| Compound | Symmetry | Functional | Bare conduction-electron plasma energy Ep [eV] | Smallest principal Drude plasma energy ħω_p [eV] | Lowest plasmon excitation energy [eV] | −ε1/ε2 at 633 nm | Solar-weighted absorptance of an optically thick sample [%] | Luminous transmittance of a 10 nm thick film [%] |
|---|---|---|---|---|---|---|---|---|
| In5MgCa4 | No. 123 | DFT (r2SCAN) | 5.81 | 4.93 | 11.36 | 1.0 | 29 | 37 |